Simulation summary

When Au-197 Moessbauer spectrometry of HfAuSi [Cmcm, no. 63] is calculated with r2SCAN, the quadrupole splitting (Au) is -0.69 mm/s, the field gradient Vzz (Au) is -5.82 ×10²¹ V/m² and the field gradient's asymmetry (Au) is 0.89.
We ran r2SCAN on Au-197 Moessbauer spectrometry of NbPd6Au [P4/mmm, no. 123] and found that its quadrupole splitting (Au) is 0.43 mm/s, its field gradient Vzz (Au) is 4.09 ×10²¹ V/m² and its field gradient's asymmetry (Au) is 0.00.
When the 197Au Mössbauer spectrum of AuInGa2 [R3m] is calculated with r2SCAN, the quadrupole splitting (Au) is 1.37 mm/s, the field gradient Vzz (Au) is 12.9 ×10²¹ V/m² and the field gradient's asymmetry (Au) is 0.00.
When the 197Au Mössbauer spectrum of Au2ZrSn [P4/mmm] is calculated with r2SCAN, the quadrupole splitting (Au) is 0.77 mm/s, the field gradient Vzz (Au) is 6.83 ×10²¹ V/m² and the field gradient's asymmetry (Au) is 0.65.
When Ir-193 Moessbauer spectrometry of Rh5Ir2Pt5 [C2/m, no. 12] is calculated with r2SCAN, the quadrupole splitting (Ir) is -0.15 mm/s, the field gradient Vzz (Ir) is -0.90 ×10²¹ V/m² and the field gradient's asymmetry (Ir) is 0.59.
When Ir-193 Moessbauer spectrometry of Na2Li3IrO6 [C2/m, no. 12] is calculated with r2SCAN, the quadrupole splitting (Ir) is 1.43 mm/s, the field gradient Vzz (Ir) is 9.29 ×10²¹ V/m² and the field gradient's asymmetry (Ir) is 0.05.
We ran r2SCAN on Ir-193 Moessbauer spectrometry of Rh4IrPd [P4/mmm, no. 123] and found that its quadrupole splitting (Ir) is 0.14 mm/s, its field gradient Vzz (Ir) is 0.90 ×10²¹ V/m² and its field gradient's asymmetry (Ir) is 0.00.
When Au-197 Moessbauer spectrometry of Ca3Ag2Au [Cmmm, no. 65] is calculated with r2SCAN, the quadrupole splitting (Au) is 0.28 mm/s, the field gradient Vzz (Au) is 2.37 ×10²¹ V/m² and the field gradient's asymmetry (Au) is 0.85.
When Ir-193 Moessbauer spectrometry of PtIrO4 [P2/m, no. 10] is calculated with r2SCAN, the quadrupole splitting (Ir) is 2.31 mm/s, the field gradient Vzz (Ir) is 13.1 ×10²¹ V/m² and the field gradient's asymmetry (Ir) is 0.98.
When the 193Ir Mössbauer spectrum of Ir3In7 [Im-3m] is calculated with r2SCAN, the quadrupole splitting (Ir) is -2.13 mm/s, the field gradient Vzz (Ir) is -13.8 ×10²¹ V/m² and the field gradient's asymmetry (Ir) is 0.00.
We ran r2SCAN on Ir-193 Moessbauer spectrometry of Ti6IrPt5 [C2/m, no. 12] and found that its quadrupole splitting (Ir) is 0.85 mm/s, its field gradient Vzz (Ir) is 5.44 ×10²¹ V/m² and its field gradient's asymmetry (Ir) is 0.31.
We ran r2SCAN on Ir-193 Moessbauer spectrometry of IrAsP [P21/c, no. 14] and found that its quadrupole splitting (Ir) is 3.38 mm/s, its field gradient Vzz (Ir) is 20.6 ×10²¹ V/m² and its field gradient's asymmetry (Ir) is 0.65.
When Au-197 Moessbauer spectrometry of SrYAuSe3 [C2/m, no. 12] is calculated with r2SCAN+rVV10, the quadrupole splitting (Au) is 1.30 mm/s, the field gradient Vzz (Au) is 12.2 ×10²¹ V/m² and the field gradient's asymmetry (Au) is 0.21.
We ran r2SCAN on Au-197 Moessbauer spectrometry of La2Pt4AuAl3 [P-4m2, no. 115] and found that its quadrupole splitting (Au) is 0.01 mm/s, its field gradient Vzz (Au) is 0.053 ×10²¹ V/m² and its field gradient's asymmetry (Au) is 0.00.
When the 197Au Mössbauer spectrum of Sr3Pd2Au2Ge4 [Immm] is calculated with r2SCAN, the quadrupole splitting (Au) is 0.27 mm/s, the field gradient Vzz (Au) is 2.26 ×10²¹ V/m² and the field gradient's asymmetry (Au) is 0.91.
We ran r2SCAN on Au-197 Moessbauer spectrometry of Gd3AuO6 [P-1, no. 2] and found that its quadrupole splitting (Au) is 1.46 mm/s, its field gradient Vzz (Au) is 13.3 ×10²¹ V/m² and its field gradient's asymmetry (Au) is 0.48.
We ran r2SCAN on Au-197 Moessbauer spectrometry of Ca8PdAu2 [C2/m, no. 12] and found that its quadrupole splitting (Au) is -1.52 mm/s, its field gradient Vzz (Au) is -13.7 ×10²¹ V/m² and its field gradient's asymmetry (Au) is 0.53.
We ran r2SCAN on Au-197 Moessbauer spectrometry of Li10AuN3 [P-6m2, no. 187] and found that its quadrupole splitting (Au) is 0.23 mm/s, its field gradient Vzz (Au) is 2.16 ×10²¹ V/m² and its field gradient's asymmetry (Au) is 0.00.
We ran r2SCAN on Au-197 Moessbauer spectrometry of SrAuGe [Pmmm, no. 47] and found that its quadrupole splitting (Au) is 4.70 mm/s, its field gradient Vzz (Au) is 44.0 ×10²¹ V/m² and its field gradient's asymmetry (Au) is 0.22.
When Ir-193 Moessbauer spectrometry of TaNi2Ir [Amm2, no. 38] is calculated with r2SCAN, the quadrupole splitting (Ir) is 2.68 mm/s, the field gradient Vzz (Ir) is 17.3 ×10²¹ V/m² and the field gradient's asymmetry (Ir) is 0.09.
When Ir-193 Moessbauer spectrometry of Hf4Ir2In5 [P2/m, no. 10] is calculated with r2SCAN, the quadrupole splitting (Ir) is 4.97 mm/s, the field gradient Vzz (Ir) is 30.4 ×10²¹ V/m² and the field gradient's asymmetry (Ir) is 0.62.
When the 197Au Mössbauer spectrum of CuAg2Au [P4mm] is calculated with r2SCAN, the quadrupole splitting (Au) is 0.48 mm/s, the field gradient Vzz (Au) is 4.57 ×10²¹ V/m² and the field gradient's asymmetry (Au) is 0.00.
We ran r2SCAN+rVV10 on Ir-193 Moessbauer spectrometry of Sr3IrSb3 [C2/m, no. 12] and found that its quadrupole splitting (Ir) is 1.93 mm/s, its field gradient Vzz (Ir) is 12.1 ×10²¹ V/m² and its field gradient's asymmetry (Ir) is 0.47.
We ran r2SCAN on Au-197 Moessbauer spectrometry of Ti2AuSn [I4/mmm, no. 139] and found that its quadrupole splitting (Au) is -2.81 mm/s, its field gradient Vzz (Au) is -26.5 ×10²¹ V/m² and its field gradient's asymmetry (Au) is 0.00.